Crystal, Space group, Method, Remark, Mixing energy relative to AlBP2 and AlBAs2 in the Pmn21 structure [meV/atom]
Al2B2As3P, Pm, PBE0, doubtful: it includes the strain energy of another functional's geometry, 31.65